We ran HISS on a dangling orbital on arsenic back-bonded to two Ga atoms close to where Al2O3 meets the As-terminated (001) face of GaAs (0.7 Å into the GaAs from interface 1, the upper As-terminated (001) face of GaAs against Al2O3, total charge 0, reaction: As-H + H′2 → As-H′ + HH′) (remark: one path at one site in one model; an end point may not be fully relaxed; not checked against measurements) and found that its final-state energy relative to the isolated neutral passivated site and gas-phase H2 is 0.29 eV. We ran PBEsol on rescaled r²SCAN geometries on bromine trapped by the titanium vacancy in tetragonal TiAlN2 [I41/amd] (Br next to 6 N and 3 Ti and 1 Al, one Al atom moved from its own site to a site of Ti) (remark: not checked against measurements; the small cell strains the interstitial, raising its energy; the lone vacancy reconstructs, with one Al atom moved from its own site to a site of Ti) and found that its Eb of interstitial Br to the vacancy (no ZPE, Eb > 0 for attraction) is 2.43 eV and its zero-point-corrected vacancy binding energy E_bind of interstitial Br (ZPE from r2SCAN, positive when binding is favorable) is 2.43 eV. We ran HSE06 hybrid DFT on Au_Mg in cubic MgZn7Se8 [F-43m] (an ordered alloy, with the pure elements as reservoirs) (remark: not checked against measurements) and found that its E_form (EF at midgap) is 3.49 eV, its lowest-formation-energy charge state at midgap is -1 e, its E_f(q = +1, EF = E_VBM) is 3.60 eV, its E_f(q = 0, EF = E_VBM) is 3.79 eV and its E_f(q = -1, EF = E_VBM) is 4.74 eV. We ran HSE06-D3(BJ)//r²SCAN+rVV10 on the reaction BCl3 → BCl2* + Cl* (dissociative adsorption) on bare α-Al2O3(0001) (1.37 nm² cell) (remark: r2SCAN+rVV10 missed its lab check on barriers) and found that its Ea (relative to the adsorbed state) is 0.10 eV and its transition state energy with respect to the isolated reactants is -2.03 eV. We ran r2SCAN meta-GGA on an O atom (bonded to 3 In and 1 Ga; to 2 In and 2 Ga without the defect; 3.52 Å from the defect) at an O vacancy holding one H (charge -1; as H on metal; the missing O was bonded to 2 In and 2 Ga; nearest metals Ga at 1.8 Å, In at 2.3 Å, In at 2.6 Å, Ga at 3.4 Å and Ga at 3.5 Å) in amorphous In-Ga oxide (In:Ga = 3:1) (remark: such values missed their lab check; a learned potential made the glass; the structure isn't a minimum in HSE06; it may ionize in a larger cell; metals trap two of the electrons, and in HSE06 such forms are almost never as stable as charge +1; includes a lasting rearrangement of the glass) and found that its C_Q (e²qQ/h) of ¹⁷O is -3.48 MHz and its EFG tensor asymmetry is 0.35. When the reaction Si-O + H2S → Si-SH + H-O of one molecule with one Si-O bond in FSG dielectric (SiOF) with [F] = 7 at.% (Si36F8O68) (at one 1.63 Å bond picked for a low transition state, with the attacked Si bonded to 4 O, and the leaving O to 2 Si at an angle of 132° to the bond) is calculated with PBE0-D3(BJ) on r²SCAN+rVV10 geometries (remark: not checked against measurements; the glass is a bond-switching model), the relative energy ΔE of the reactant complex (free gas + empty glass = 0) is -0.48 eV. When gaseous Hf(OSi(OSiH3)2(cyclo[C(CH3)CHCHCHCH]))(CH3O)(MeCp)(CH3) is calculated with ωB97X-D3(BJ), the electric dipole moment is 1.96 D. We ran rev-vdW-DF2//r²SCAN+rVV10 on the removal of one surface atom as Pd(g) on bare Pd(111) following oxygen adsorption, 5.1 × 10¹⁴ cm⁻² O added (0.79 nm² cell) (remark: not checked against measurements; a rebuilt layer, which a real surface needn't reach; an upper bound; its electronic state is in doubt; r2SCAN+rVV10's magnetism here may be an artefact) and found that its lowest-energy removal cost among the sites examined, any ligands taken off the surface is 4.78 eV. We ran BEEF-vdW on rev-vdW-DF2 geometries on an ordered monolayer of the phosphonic acid C2H7O3P (R-PO(OH)2 → RPO3H* + H*, R = ethyl, H* on a surface anion) on adsorbate-free AlN(10-10) (2.59 molecules per nm², 2 per cell) (remark: this kind of calculation missed its lab check; such changes were mostly too negative; protons moved, so the layer isn't quite the equation's product) and found that its Φ_coated − Φ_uncoated (step in E_vac at zero band bending) is 0.77 eV. We ran r²SCAN+rVV10 on the reaction Se-Se + H2 → Se-H + H-Se of one molecule with one Se-Se bond in non-crystalline GeSe2 (at one 2.34 Å bond picked as typical, with the attacked Se bonded to 1 Se and 1 Ge, and the leaving Se to 1 Se and 1 Ge at an angle of 102° to the bond, at the transition state) (remark: a learned potential made the glass; other bonds change too) and found that its Bader effective charge of the Se being attacked is -0.15 e, its partial charge (Bader) on the leaving Se is -0.52 e, its net Bader charge on the reacting molecule's attacking H is -0.11 e and its transferred-H Bader charge is 0.09 e. When an O atom (bonded to 1 Ga and 2 Zn; 2.69 Å from the defect) at an O vacancy with one H 4.3 Å away (charge +1; as H on metal; the missing O was bonded to 2 In and 1 Ga; the metals nearest to the vacant site are Ga at 1.9 Å, In at 2.4 Å, In at 2.9 Å, Zn at 3.3 Å and Zn at 4.0 Å) in a-InGaZnO4 at a low density of 4.75 g/cm³ is calculated with r2SCAN meta-GGA (remark: such values missed their lab check; a learned potential made the glass), the C_Q (e²qQ/h) of ¹⁷O is -4.15 MHz and the EFG tensor asymmetry is 0.85. When cluster of 6 Mn atoms on Cu(100) (unreacted with the surface) is calculated with r²SCAN+rVV10 (remark: this method missed its lab check; a larger cell may hold a lower, longer shape), the E(heaped or upright) − E(flat-lying) is 0.91 eV. We ran r²SCAN with HSE06 band edges on Pt_Pb in rhombohedral PZT 50/50 [R3m] (on the 3a site with 9 O neighbours at a mean 2.77 Å) and found that its ZPL energy for electron capture by the +2 charge state is 3.06 eV, its dFC (electron capture, initial charge state +2) is 0.66 eV, its average phonon energy ⟨ħω⟩ for electron trapping at a defect of charge +2 is 47 meV, its lower bound on the Huang–Rhys factor S for electron capture in charge state +2 is 14.1, its classical barrier for nonradiative electron capture in the +2 charge state is 2.20 eV and its emission bandwidth at room temperature for electron capture by a center of charge +2 is 0.49 eV. When the surface dissociation step CH2CHCH2* + * → CH2CHCH* + H* on Co/Si-terminated CoSi2(110) is calculated with harmonic transition-state theory on optB88-vdW//rev-vdW-DF2 (remark: the same calculation in rev-vdW-DF2 missed its lab check on barriers), the 200 °C forward rate constant, log10(k/s⁻¹) is 5.9, the 300 °C forward rate constant, log10(k/s⁻¹) is 7.0, the 400 °C forward rate constant, log10(k/s⁻¹) is 7.9 and the log10 of the reverse rate constant in s⁻¹ at 300 °C, per site at unit coverages is 5.0. We ran r²SCAN ΔSCF on r²SCAN+rVV10 geometries on an O atom (in C12H10Co2O6; bonded to C, and to 2 Al of the surface; one of 2 alike) of reacted dicobalt hexacarbonyl tert-butylacetylene (rearranged) on clean Al(111) (coverage 0.91 per nm²) (remark: not checked against measurements; other products may be lower) and found that its ΔEB(O 1s) + Φ(adsorbate-free surface), relative to gaseous Co2(CO)6(HC≡CtBu), O bonded to C is -3.19 eV, its initial-state part of the O 1s shift (relative to O bonded to C in gaseous CCTBA, after adding the adsorbate-free surface's work function) is -0.86 eV and its final-state (screening) part of the O 1s shift (relative to O bonded to C in gaseous CCTBA, after adding the adsorbate-free surface's work function) is -2.33 eV. We ran r²SCAN+rVV10 on layered hexagonal (held flat) AlN with Be on 25% of the cation sites and Ti on 25% of the cation sites (stress-free, one quasi-random Al24Be12Ti12N48 cell) (remark: not checked against measurements) and found that its relative energy (wurtzite phase = 0) is 104.6 meV per formula unit. When an O atom (bonded to 2 Ga and 1 Zn; 3.88 Å from the defect) at interstitial H (charge +1; as a hydroxyl; nearest metals Ga at 2.4 Å, Ga at 2.5 Å, Ga at 2.7 Å, Ga at 3.1 Å and Ga at 3.4 Å) in Ga-Zn-O in the amorphous phase (Ga:Zn at. ratio 5:1) is calculated with HSE06 on r²SCAN geometries (remark: such values missed their lab check; a learned potential made the glass; includes a lasting rearrangement of the glass), the C_Q (e²qQ/h) of ¹⁷O is 6.04 MHz. We ran ωB97X-D3(BJ) on the gas-phase insertion HfF4 + SiHCl → Hf(SiHClF)F3 (remark: an atom bridges the metal and another atom in the product) and found that its Hirshfeld atomic charge q(Hf) in the product is 0.80 e and its Hirshfeld atomic charge q(Si) in the product is 0.29 e. When monoclinic Ni3Sn4 [C2/m] (Ni3Sn4-type structure, axes b < c < a, β = 105°, in shear on (100) along [010], other stresses relaxed) is calculated with r2SCAN meta-GGA, the ΔV/V0 at shear strain γ = 1.4% is 0.0 %, the ΔV/V0 at shear strain γ = 3.5% is 0.1 %, the ΔV/V0 at shear strain γ = 7% is 0.3 %, the ΔV/V0 at shear strain γ = 10.5% is 0.6 %, the ΔV/V0 at shear strain γ = 14% is 1.1 % and the ΔV/V0 at shear strain γ = 17.5% is 1.8 %. We ran binary-encounter-Bethe (BEB) theory on G0W0 levels//ωB97X-D3(BJ) on gaseous TaF5(py) (name: pentafluoro(pyridine)tantalum) (remark: not checked against measurements) and found that its Maxwellian-averaged ionization rate coefficient at an electron temperature of 2 eV is 1.8e-16 m³/s, its Maxwellian-averaged ionization rate coefficient at an electron temperature of 3 eV is 2e-15 m³/s, its Maxwellian-averaged ionization rate coefficient at an electron temperature of 5 eV is 1.7e-14 m³/s and its Maxwellian-averaged ionization rate coefficient at an electron temperature of 10 eV is 1.1e-13 m³/s. We ran optB88-vdW//rev-vdW-DF2 on the reaction CHC(O)O* → CC(O)O* + H* on Ir(100) (remark: not checked against measurements) and found that its energy change of the surface reaction, each species adsorbed on its own is 0.33 eV. We ran HISS on the Va_Ge–S_Ge pair in diamond-cubic germanium (net spin 1 μB at charge -1 and 0 μB at charge -2) (remark: from an extrapolated curve; such barriers missed their lab check, and real ones can be far lower) and found that its ΔEb for hole capture, q = -2 (classical, from potential energy curves along the configuration coordinate) is 1.44 eV. When the recoil ejection of SiO2 from the surface of 2×1-reconstructed Si0.5Ge0.5(100) with one H on each dimer atom, modified by adding O at 3.3 per nm² (kick along the outward normal to the group SiO2 as a whole with ligands that it shared with its neighbours, which has 1 Si-Ge, 1 Si-O and 2 O-Si bonds to the surface and whose Si lies 2.69 Å below the highest atom, 1.22 nm² cell at 0 K) is calculated with r²SCAN molecular dynamics (remark: not checked against measurements), the estimated residual outward kinetic energy of SiO after escape, for a recoil energy of 16.15 eV is 0.32 eV and the estimated residual outward kinetic energy of SiO after escape, for a recoil energy of 18.92 eV is 4.62 eV. We ran r²SCAN+rVV10 on the band of the S-H stretch of weakly hydrogen-bonded SH2 bonded to Zn (the higher in wavenumber of 2 such; one mode per cell) at the reacting site before the step S-H* + HfCl4 → S-HfCl3* + HCl on zinc-blende ZnS(110) with 1 ML of H2S (one per surface Zn), one-third dissociated into SH and H (1.2 nm² cell) and found that its average length of the stretching bonds is 1.364 Å, its bond-projected interatomic force constant in Cartesian coordinates is 21.0 eV/Å² and its hydrogen-to-sulfur distance in the hydrogen bond is 2.51 Å.